Q: What does r2SCAN+rVV10 give for the hexagonal BeO(10-10)/monoclinic CaGa4O7(20-1) interface, fit 2?
A: The work of separation (WoS) is 1.44 J/m², the shortest film–substrate distance is 1.63 Å and the interfacial dipole energy is 0.0741 eV.

Task: estimate the r2SCAN+rVV10 result for the cubic Au(111)/cubic ZnS(111)B interface, fit 3 (remark: this method failed a lab check: work of separation).
Answer: work of separation (WoS) 0.897 J/m²

Task: estimate the r2SCAN+rVV10 result for P-4m2 AlInP2(100) [zincblende (110)] on P-4m2 InGaP2(100) [zincblende (110)].
Answer: work of separation (WoS) 2.09 J/m², shortest film–substrate distance 2.36 Å and interfacial dipole energy -0.116 eV

Task: estimate the r2SCAN+rVV10 result for Fm-3m Cu(111) on Pm-3m MgAg(110).
Answer: work of separation (WoS) 2.53 J/m², shortest film–substrate distance 2.47 Å and contact potential 0.726 eV

Task: estimate the r2SCAN+rVV10 result for the orthorhombic ScSi(010)/tetragonal NbGa3(101) interface, fit 3.
Answer: work of separation (WoS) 2.15 J/m², shortest film–substrate distance 2.45 Å and contact potential -1.84 eV

Q: What does r2SCAN+rVV10 give for the rhombohedral LaAlO3(11-20)/cubic ZnTe(110) interface?
A: The work of separation (WoS) is 0.669 J/m², the shortest film–substrate distance is 1.97 Å and the interfacial dipole energy is -0.807 eV.

Task: estimate the r2SCAN+rVV10 result for the cubic Sr3BiN(110)/orthorhombic Si2N2O(110) interface.
Answer: work of separation (WoS) 1.77 J/m², shortest film–substrate distance 1.72 Å and interfacial dipole energy -2.76 eV

Q: What does r2SCAN+rVV10 give for Pm-3m KZnF3(110) on Cmc21 Sr2Nb2O7(010)?
A: The work of separation (WoS) is 0.767 J/m², the shortest film–substrate distance is 2.41 Å and the interfacial dipole energy is -0.0381 eV.

Task: estimate the r2SCAN+rVV10 result for the cubic BaS(100)/rhombohedral CsICl2(12-32) interface.
Answer: work of separation (WoS) 0.204 J/m², shortest film–substrate distance 3.22 Å and interfacial dipole energy 0.357 eV

Task: estimate the r2SCAN+rVV10 result for the cubic SrTe(100)/cubic OsSi(100) interface.
Answer: work of separation (WoS) 1.61 J/m², shortest film–substrate distance 2.71 Å and interfacial dipole energy -1.11 eV

Q: What does r2SCAN+rVV10 give for the tetragonal In(110)/monoclinic HfS3(001) interface (remark: this method failed a lab check: work of separation)?
A: The work of separation (WoS) is 0.412 J/m².

Q: What does r2SCAN+rVV10 give for the cubic NaCl(100)/monoclinic Ba2ZnO3(001) interface?
A: The work of separation (WoS) is 0.573 J/m², the shortest film–substrate distance is 2.32 Å and the interfacial dipole energy is 0.699 eV.

Q: What does r2SCAN+rVV10 give for the interface between Ta(110) and Ta2C(01−12) (anti-CdI2 type)?
A: The interfacial cleavage energy is 4.22 J/m², the W_adh (upper limit 2 × metal surface energy) is 4.22 J/m², the contact angle (CA) is 61.5 deg and the interfacial distance is 1.95 Å.

Q: What does r2SCAN+rVV10 give for the hexagonal NiSb(10-11)/cubic MgO(100) interface (remark: this method failed a lab check: work of separation)?
A: The work of separation (WoS) is 1.04 J/m².

Q: What does r2SCAN+rVV10 give for R-3 ZnPtF6(01-12) on R-3c LaAlO3(10-14)?
A: The work of separation (WoS) is 1.41 J/m², the shortest film–substrate distance is 1.89 Å and the interfacial dipole energy is 1.59 eV.

Q: What does r2SCAN+rVV10 give for the TiO2(100) (P42/mnm)/tetragonal AuI(001) interface?
A: The work of separation (WoS) is 0.190 J/m², the shortest film–substrate distance is 3.05 Å and the interfacial dipole energy is 0.249 eV.

Q: What does r2SCAN+rVV10 give for Fm-3m Pt(111) on C2/m TaSb2(10-1), fit 3?
A: The work of separation (WoS) is 2.37 J/m², the shortest film–substrate distance is 2.52 Å and the contact potential is 0.974 eV.

Q: What does r2SCAN+rVV10 give for the tetragonal ZnSiAs2(110)/tetragonal AlGaAs2(100) [zincblende (110)] interface?
A: The work of separation (WoS) is 1.84 J/m², the shortest film–substrate distance is 2.39 Å and the interfacial dipole energy is 0.169 eV.

Task: estimate the r2SCAN+rVV10 result for F-43m AlAs(110) on Pa-3 MgTe2(110).
Answer: work of separation (WoS) 0.804 J/m², shortest film–substrate distance 2.71 Å and interfacial dipole energy 0.159 eV

Task: estimate the r2SCAN+rVV10 result for the cubic CaS(100)/cubic CdS(100) interface, fit 2.
Answer: work of separation (WoS) 0.867 J/m², shortest film–substrate distance 2.75 Å and interfacial dipole energy -1.10 eV

Task: estimate the r2SCAN+rVV10 result for the interface between Ir(001) and HfO2(−111) (baddeleyite structure) (remark: this method failed a lab check: a work of adhesion's change between two substrates).
Answer: interfacial cleavage energy 1.58 J/m², W_adh (upper limit 2 × metal surface energy) 1.58 J/m² and contact angle (CA) 124 deg

Q: What does r2SCAN+rVV10 give for the orthorhombic CaSO4(100)/orthorhombic BaZnOS(110) interface?
A: The work of separation (WoS) is 0.647 J/m², the shortest film–substrate distance is 2.23 Å and the interfacial dipole energy is 0.388 eV.

Q: What does r2SCAN+rVV10 give for R-3 CaSnF6(01-12) on R-3m B6As(01-12)?
A: The work of separation (WoS) is 2.96 J/m², the shortest film–substrate distance is 1.40 Å and the interfacial dipole energy is 0.204 eV.

Q: What does r2SCAN+rVV10 give for the interface between Ir(111) and TiN(001) (rock salt type)?
A: The interfacial cleavage energy is 3.00 J/m², the W_adh (upper limit 2 × metal surface energy) is 3.00 J/m², the contact angle (CA) is 88.2 deg and the interfacial distance is 2.23 Å.